Calculated properties

Compound & Space group & Theory & Average distance from Zr to its 16 nearest neighbors [Å] & Average distance from Ti to its 16 nearest neighbors [Å] \\
\hline
monoclinic ZrTi$_{3}$Co$_{2}$Ni$_{2}$Ge$_{4}$ & Pm, no. 6 & r2SCAN & 2.976 & 2.948 \\